formula  space group  functional  result
intermetallic ZrRuPdIn  F-43m  DFT (r2SCAN)  absorption of a small sphere in water (400 to 700 nm) 13 μm²/μm³; absorption of a small sphere in water (700 to 1350 nm) 6.6 μm²/μm³
La(SeO4)F  C2/m  DFT (r2SCAN)  electron density of states mass 3.0 m_e; effective density of conduction states at 300 K 1.3e+20 per cm³; distance to the next conduction band 0.43 eV; hole mass 7.7 m_e; hole density of states mass 9.4 m_e; effective density of valence states at 300 K 7.2e+20 per cm³